Computed values

Crystal & System & Method & Remark & Result \\
\hline
β-Si3N4(0001) covered with NH2 (6.0 nm⁻²) and NH (6.0 nm⁻²) & band of the antisymmetric Si-N stretch of NH bonded to two Si (2 modes per cell) at the reacting site before the step N-H* + MoCl5 → N-MoCl4* + HCl, cell area 1.5 nm² & DFT-PBEsol & such values missed their lab check in r2SCAN+rVV10; less sure, as it couples to atoms that were held & harmonic wavenumber (intensity-weighted mean) 928 cm-1 \\
α-cristobalite SiO2(101) surface with 4.9 single silanol groups per nm² & band of the rock of CH3 bonded to Si (mixed with the antisymmetric Si-C stretch of CH3 bonded to Si; the 3rd highest in wavenumber of 3 such; one mode per cell) at the reacting site after the step O-H* + SiMe3(OMe) → O-SiMe2(OMe)* + CH4, cell area 1.6 nm² & DFT-PBEsol & such values missed their lab check in r2SCAN+rVV10; the product may have lower forms; less sure, as it couples to atoms that were held & harmonic wavenumber 666 cm-1 \\
amorphous InGaZnO4 surface with 6.9 OH groups per nm² & band of the antisymmetric Si-Cl stretch of Cl bonded to Si (3 modes per cell) at the reacting site after the step O-H* + Si2Cl6 → O-Si(SiCl3)Cl2* + HCl (SiCl3 = trichlorosilyl), cell area 1.2 nm² & r2SCAN+rVV10 & such values missed their lab check in r2SCAN+rVV10; one small patch, and a learned potential made the glass; the product may have lower forms & harmonic wavenumber (intensity-weighted mean) 567 cm-1; harmonic wavenumber with D in place of H 566 cm-1 \\
hydroxylated m-HfO2(001) surface at a bridging OH coverage of 7.6 nm⁻² & band of the bend of OH bonded to two Hf (the 3rd highest in wavenumber of 5 such; one mode per cell) at the reacting site after the step O-H* + (O)2HfCl2* → (O)3HfCl* + HCl (earlier: HfCl4 binds at O-H and loses Cl as HCl, then the grafted group loses Cl as HCl to another O-H; one surface proton had also moved), cell area 1.1 nm² & r2SCAN+rVV10 & such values missed their lab check in r2SCAN+rVV10; the product may have lower forms & harmonic wavenumber 972 cm-1; harmonic wavenumber with D in place of H 715 cm-1 \\
4H-SiC & substitutional P impurity at the C site complexed with a substitutional P impurity at the Si site, 4H polytype, charge 0, Cs symmetry, local vibrational mode: the 2nd highest of 3, mostly of atoms other than the defect's P, in a phonon gap & DFT-r2SCAN & its lab check passed, but had no case like this & harmonic wavenumber 717 cm-1; harmonic wavenumber (¹³C in place of ¹²C at a C 1.82 Å from the defect's P) 710 cm-1 \\
diamond (111) slab with every top-layer C capped by a single H & band of the antisymmetric deformation of CH3 bonded to N (mixed with the umbrella of CH3 bonded to N; 12 modes per cell) at the reacting site after the step C-H* + Hf(NMe2)4 → C-Hf(NMe2)3* + HNMe2, cell area 0.9 nm² & DFT-PBEsol & the product may have lower forms & harmonic wavenumber (intensity-weighted mean) 1408 cm-1 \\
uncovered (110) face of molybdenum & band of the antisymmetric deformation of CH3 bonded to N (the higher in wavenumber of 2 such; 2 modes per cell) at the reacting site before the step NMe2* → MeN=CH2* + H* (earlier: NMe2 is adsorbed alone), cell area 1.1 nm² & r2SCAN+rVV10 & such values missed their lab check in r2SCAN+rVV10 & harmonic wavenumber (intensity-weighted mean) 1477 cm-1; harmonic wavenumber with D in place of H 1069 cm-1 \\
Si0.5Ge0.5(100), with OH on each dimer's Si and H on its Ge, on alternate sides of the row & band of the bend of GeH bonded to three Si (2 modes per cell) at the reacting site after the step O-H* + MoO2Cl2 → O-MoO2Cl* + HCl, cell area 1.2 nm² & DFT-PBEsol & one random arrangement of the alloy; the product may have lower forms & harmonic wavenumber (intensity-weighted mean) 541 cm-1 \\